PBEsol run on ordered Ga0.5Al0.5Sb in P3m1, #156, neutral Sb-on-Ga antisite (Sb(Ga)) (site 2 of 3), 36 atoms/cell (remark: doubtful) finished: total magnetic moment per cell = 0.215 μB, largest on-site spin moment = 0.017 μB